rev-vdW-DF2//r2SCAN+rVV10 gives the reaction Zn(hfac)* + F* → Zn vacancy + ZnF(hfac)(g) at a top Zn atom (originally bonded to 4 F and 1 O) on fluorine-passivated wurtzite ZnO(10-10) with 11.9 fluorine atoms per nm² (1.34 nm² surface cell) (remark: not checked against measurements; the surface is metastable, as it has a lower form) a desorption energy of the etch product of 1.85 eV.